First-principles data

Ba2Zn5O7 (space group Pmn21); r2SCAN meta-GGA; net magnetic moment 0.0 μB per atom
hexagonal Mg$_{2}$RhAs (space group P6$_{3}$/mmc); r2SCAN meta-GGA; net magnetic moment 0.0 μB per atom
hexagonal Cu$_{3}$In$_{2}$GaO$_{6}$ (space group P6$_{3}$/mcm); r²SCAN+U; net magnetic moment 0.0 μB per atom
tetragonal Sr$_{4}$As$_{2}$O (space group I4/mmm); r²SCAN+rVV10; net magnetic moment 0.0 μB per atom
monoclinic Sr$_{2}$V$_{3}$O$_{9}$ (space group Cc); r²SCAN+U; net magnetic moment 0.0 μB per atom
cubic Mg$_{3}$VS$_{4}$ (space group Pm$\bar{3}$m); HSE06+D3; net magnetic moment 0.0 μB per atom
tetragonal Ca$_{3}$Hg$_{2}$Se$_{3}$ (space group P4/mmm); r²SCAN+rVV10; net magnetic moment 0.0 μB per atom
rhombohedral CdInSbTe (space group R3m); r2SCAN meta-GGA; net magnetic moment 0.0 μB per atom
monoclinic Cd$_{2}$SbAs (space group P2$_{1}$/c); r²SCAN+rVV10; net magnetic moment 0.0 μB per atom
MgV2O3 (space group P-3m1); r²SCAN+U; net magnetic moment 0.0 μB per atom
orthorhombic LiSr$_{2}$UO$_{4}$N (space group Cmme); r²SCAN+U; net magnetic moment 0.0 μB per atom
orthorhombic Cs$_{2}$AgTaTe$_{4}$ (space group Fddd); r²SCAN+rVV10; net magnetic moment 0.0 μB per atom
Na2WO3(TeO3) (space group P213); HSE06 hybrid DFT; net magnetic moment 0.0 μB per atom
hexagonal InNbS$_{2}$ (space group P$\bar{6}$m2); r2SCAN meta-GGA; net magnetic moment 0.0 μB per atom
monoclinic Li$_{2}$TiO$_{3}$ (space group C2/c); r²SCAN+U; net magnetic moment 0.0 μB per atom
rhombohedral YBiO$_{3}$ (space group R3c); r2SCAN meta-GGA; net magnetic moment 0.0 μB per atom
CuAsTeSe (space group Pmc21); r²SCAN+rVV10; net magnetic moment 0.0 μB per atom
cubic RhPtAl$_{2}$ (space group Fm$\bar{3}$m); DFT (PBEsol); net magnetic moment 0.0 μB per atom
tetragonal ZnBe$_{4}$(CN$_{2}$)$_{5}$ (space group P4$_{2}$/mmc); r²SCANh; net magnetic moment 0.0 μB per atom
TiVC2 (space group R-3m); r2SCAN meta-GGA; net magnetic moment 0.0 μB per atom
hexagonal AlTi$_{4}$Si$_{2}$N$_{8}$ (space group P6$_{3}$mc); r2SCAN meta-GGA; net magnetic moment 0.0 μB per atom
monoclinic RbTe$_{2}$O$_{6}$ (space group C2/m); r2SCAN meta-GGA; net magnetic moment 0.0 μB per atom
Li8Mg4Hg3ZnP8 (space group Pm); r2SCAN meta-GGA; net magnetic moment 0.0 μB per atom
tetragonal TaV$_{5}$Si$_{2}$ (space group P$\bar{4}$m2); r2SCAN meta-GGA; net magnetic moment 0.2 μB per atom